Simulation summary

The reaction Hf(NMe2)3* → Hf(NMe2)2* + NMe2* (further dissociation; following Hf(NMe2)4 → Hf(NMe2)3* + NMe2*; the grafted Hf is bonded to three O of the surface) on bare HfO₂(-111) in the monoclinic phase (lateral cell area of 1.31 nm²) was studied in ωB97M-V//r2SCAN+rVV10 (remark: not checked against measurements), where its activation barrier equals 1.75 eV and its reverse barrier equals 0.39 eV.
Within r2SCAN+rVV10, the reaction SiH4(g) + H* → SiH3* + H2(g) (exchange with a surface group; the molecule's H atom bonds to the surface group's H atom, and the rest of the molecule stays on the surface) at a surface N atom on AlN(000-1) with adsorbed H (H-covered to 0.75 monolayer, 1.00 nm² periodic surface cell) (remark: not checked against measurements) is found to have an activation barrier (from the adsorbed state) of 0.71 eV, a transition-state energy (relative to the separated reactants) of 0.35 eV, a reverse barrier (from the adsorbed products) of 0.75 eV and an overall barrier (largest rise from any state to a later one, desorption included) of 0.71 eV.
Within r2SCAN+rVV10, the reaction SiH2(g) → SiH2* (addition to dangling bonds; the Si atom bridges the two sites) at two bonded surface atoms (bare Si and bare C) on otherwise hydrogen-covered 4H-SiC(11-20) (lateral cell area of 1.07 nm²) (remark: this method missed its lab check on barriers; no saddle was found) is found to have an activation barrier (from the start of the path) of 0.00 eV.
Within rev-vdW-DF2//r2SCAN+rVV10, the etch step (*N)2(*NH)SiF + HF(g) → (*N)(*NH)SiF2 + *NH (HF breaking the Si-N back bond (to *N)) on β-Si3N4(0001) with 6.0 OH and 6.0 NH per nm² (1.50 nm² cell) (remark: r2SCAN+rVV10 missed its lab check on barriers; the saddle may be that of another motion; the surface is metastable, as it has a lower form) is found to have an activation barrier (from the adsorbed state) of 1.19 eV, a transition-state energy (relative to the separated reactants) of 0.70 eV and a reverse barrier of 0.39 eV.
Within r2SCAN+rVV10, the etch step *Ti + *OH + HF(g) → *Ti-F + H2O(g) (HF turning OH into H2O; once the site has reacted with 1 HF) on bare anatase TiO2(001) (1.28 nm² cell) (remark: not checked against measurements; a barrierless path may exist; a better way to the gas may need less; a higher saddle may lie on the way; no saddle was found) is found to have an activation barrier (from the start of the path) of 1.78 eV.
Within r2SCAN+rVV10, the reaction PH3(g) → PH2* + H* (dissociative adsorption) at the two atoms of the upper terrace's last dimer (bare Si and bare Si) on clean Si(001)-2x1, rebonded SB-stepped (lateral cell area of 4.73 nm²) (remark: this method missed its lab check on barriers; a bare dimer is flat rather than buckled in some state; the steps were kept buckled, though a level form with spins is lower in some methods) is found to have an activation barrier (from the adsorbed state) of 0.85 eV and a transition-state energy (relative to the separated reactants) of -0.43 eV.
Within RPBE//r2SCAN+rVV10, the reaction SnH4(g) → SnH3* + H* (dissociative adsorption) at the two atoms of one dimer (bare Ge and bare Ge) on otherwise H-covered Si(001)-2×1 (2.36 nm² cell) (remark: r2SCAN+rVV10 missed its lab check on barriers) is found to have an activation barrier (from the adsorbed state) of 0.21 eV, a transition-state energy (relative to the separated reactants) of 0.18 eV and a reverse barrier of 1.62 eV.
The reaction SiCl2(g) + Cl* → SiCl3* (insertion in a surface bond) at a surface Ge atom on Cl/Ge(001)-(2×1) (lateral cell area of 2.56 nm²) was studied in rev-vdW-DF2//r2SCAN+rVV10 (remark: not checked against measurements), where its activation barrier (from the adsorbed state) equals 0.11 eV, its transition-state energy (relative to the separated reactants) equals -0.14 eV, its reverse barrier equals 1.66 eV and its overall barrier (largest rise from any state to a later one) equals 0.11 eV.